Calculations on Ge₅Si (P3m1) ((0001) in-plane biaxial strain of +2%, no out-of-plane cell relaxation) with GGA-PBEsol yield an energy relative to the unstrained structure of 9.762 meV per atom and a mean in-plane normal stress in the tension-positive convention of 3.288 GPa.
With GGA-PBE, we obtain for SiO₂ (C222₁) (biaxial ε_∥ = +2%, (001) plane) an energy relative to the unstrained structure of 2.548 meV per atom and a mean in-plane normal stress in the tension-positive convention of 1.247 GPa.
Calculations on Ge₃Si (P6̄m2) (uniaxial strain ∥ [0001]: +2%, transverse dimensions constant) with GFN1-xTB (tight binding) yield an energy relative to the unstrained structure of 3.845 meV per atom and a uniaxial stress (tension positive) of 2.541 GPa.
With GGA-PBEsol, we obtain for Nb2AsP (Imm2) (+1.5% uniaxial strain along [001]) an energy relative to the unstrained structure of 1.967 meV per atom and a uniaxial stress (tension positive) of 2.712 GPa.
Calculations on Al₃RhRu₄Ti₂ (P4mm) (biaxial ε_∥ = -2.25%, (110) plane) with GGA-PBEsol (remark: doubtful) yield an energy relative to the unstrained structure of 20.22 meV per atom.
Calculations on TiHfO₄ (I4̄m2) (-1% strain applied along the [001] axis) with GGA-PBEsol yield an energy relative to the unstrained structure of 0.575 meV per atom and a uniaxial stress (tension positive) of -1.292 GPa.
With GGA-PBEsol, we obtain for A-type Lu2O3 (P-3m1) (+1.5% biaxial strain in the (0001) plane) an energy relative to the unstrained structure of 4.949 meV per atom and a mean in-plane normal stress in the tension-positive convention of 4.350 GPa.
Calculations on RuSrO₃ (C2/m) (biaxial ε_∥ = +2%, (100) plane) with MACE-MPA-0 (machine-learned potential) yield an energy relative to the unstrained structure of 2.098 meV per atom and a mean in-plane normal stress in the tension-positive convention of 1.346 GPa.
With SevenNet-0 (machine-learned potential), we obtain for cubic VSrO₃ (biaxial ε_∥ = -0.5%, (111) plane) an energy relative to the unstrained structure of 0.443 meV per atom and a mean in-plane normal stress in the tension-positive convention of -1.196 GPa.
With PET-OMat-S (machine-learned potential), we obtain for Zn₅CdO₆ (P3m1) (biaxial ε_∥ = -1%, (0001) plane) an energy relative to the unstrained structure of 1.597 meV per atom and a mean in-plane normal stress in the tension-positive convention of -1.947 GPa.
With PET-MAD-S 1.6+D3(BJ) (machine-learned potential), we obtain for a nanosheet of Bi₃SbTe₆ (+0.5% uniaxial strain along the shortest lattice vector) an energy relative to the unstrained structure of 0.119 meV per atom and a uniaxial stress as force per unit width (positive for tension) of 0.222 N/m.
Calculations on marcasite FeS2 (Pnnm) (-0.8% uniaxial strain along [001]) with LDA yield an energy relative to the unstrained structure of 0.823 meV per atom and a uniaxial stress (tension positive) of -2.421 GPa.
With PET-OMat-S (machine-learned potential), we obtain for B20 MnSi (+1% strain applied along the [110] axis) an energy relative to the unstrained structure of 1.040 meV per atom and a uniaxial stress (tension positive) of 2.900 GPa.
Calculations on RbC8 (Fddd) (-2.25% uniaxial strain along [010], other dimensions held) with r²SCAN yield an energy relative to the unstrained structure of 13.48 meV per atom and a uniaxial stress (tension positive) of -14.63 GPa.
Calculations on TiRuSr₂O₆ (P4/mmm) ((001) in-plane biaxial strain of +1.6%, no out-of-plane cell relaxation) with MACE-MPA-0 (machine-learned potential) yield an energy relative to the unstrained structure of 7.150 meV per atom and a mean in-plane normal stress in the tension-positive convention of 5.511 GPa.
With GGA-PBE, we obtain for Ge₄Si (Imma) ((010) in-plane biaxial strain of -3%, no out-of-plane cell relaxation) an energy relative to the unstrained structure of 23.50 meV per atom and a mean in-plane normal stress in the tension-positive convention of -5.751 GPa.
With Tersoff (force field), we obtain for Ge15Si (P3m1) (-1.2% biaxial strain in the (0001) plane) an energy relative to the unstrained structure of 3.970 meV per atom and a mean in-plane normal stress in the tension-positive convention of -2.369 GPa.
Calculations on Cu₂Pt₂Co (R3m) (+3% strain applied along the [112̄0] axis) with EAM (force field) yield an energy relative to the unstrained structure of 4.212 meV per atom and a uniaxial stress (tension positive) of 3.442 GPa.
With GGA-PBEsol, we obtain for a nanosheet of AsGaSe₂Te (both in-plane lattice constants changed by +1.5%) an energy relative to the unstrained structure of 3.096 meV per atom and an average in-plane stress (tensile positive) of 1.362 N/m.
With MACE-MPA-0 (machine-learned potential), we obtain for PdCo (P6̄m2) (-0.75% strain applied along the [0001] axis) an energy relative to the unstrained structure of 0.668 meV per atom and a uniaxial stress (tension positive) of -2.126 GPa.
Calculations on cubic HgCsCl₃ (+1.5% strain applied along the [110] axis) with PBEsol+D3 yield an energy relative to the unstrained structure of 0.799 meV per atom and a uniaxial stress (tension positive) of 0.579 GPa.
Calculations on CdSnTe₂ (R3m) (under +4.5% shear between [11̄00] and [112̄0]) with PBE+D3(BJ) yield an energy relative to the unstrained structure of 2.683 meV per atom and a shear component of the stress tensor of 0.549 GPa.
Calculations on Fe₄Zr₃Sb₂ (P6̄2m) (+3% strain applied along the [112̄0] axis) with GGA-PBEsol yield an energy relative to the unstrained structure of 6.869 meV per atom and a uniaxial stress (tension positive) of 4.558 GPa.
Calculations on orthorhombic PbCsBr₃ (biaxial ε_∥ = +2.4%, (001) plane) with GGA-PBE yield an energy relative to the unstrained structure of 2.924 meV per atom and a mean in-plane normal stress in the tension-positive convention of 0.460 GPa.
Calculations on hcp Co (P63/mmc) (+2.4% biaxial strain in the (0001) plane) with SevenNet-0 (machine-learned potential) yield an energy relative to the unstrained structure of 9.579 meV per atom and a mean in-plane normal stress in the tension-positive convention of 6.075 GPa.
With LDA, we obtain for In₄AsN₃ (P4̄3m) (-1.5% strain applied along the [001] axis) an energy relative to the unstrained structure of 0.800 meV per atom and a uniaxial stress (tension positive) of -0.990 GPa.
Calculations on TlLaMg (P6̄2m) (-0.8% strain applied along the [112̄0] axis) with PET-OMAD-S (machine-learned potential) yield an energy relative to the unstrained structure of 0.319 meV per atom and a uniaxial stress (tension positive) of -0.519 GPa.
Calculations on In₂O₃ (Pbca) (biaxial ε_∥ = +1.5%, (001) plane) with GGA-PBE yield an energy relative to the unstrained structure of 3.614 meV per atom and a mean in-plane normal stress in the tension-positive convention of 3.138 GPa.
Calculations on TiZrO₄ (Pc) (+0.75% strain applied along the [100] axis) with GGA-PBEsol yield an energy relative to the unstrained structure of 0.410 meV per atom and a uniaxial stress (tension positive) of 1.854 GPa.
With GGA-PBEsol, we obtain for Pb₇S₅Te₂ (C2/m) (+1.5% strain applied along the [010] axis) an energy relative to the unstrained structure of 1.133 meV per atom and a uniaxial stress (tension positive) of 0.870 GPa.
With PET-OMAD-S+D3(BJ) (machine-learned potential), we obtain for NbTa₃O₁₀ (Amm2) (biaxial ε_∥ = -1.2%, (001) plane) an energy relative to the unstrained structure of 2.456 meV per atom and a mean in-plane normal stress in the tension-positive convention of -1.996 GPa.
With GGA-PBE, we obtain for In3ScO6 (R3) (-2% biaxial strain in the (0001) plane) (remark: doubtful) an energy relative to the unstrained structure of 10.25 meV per atom.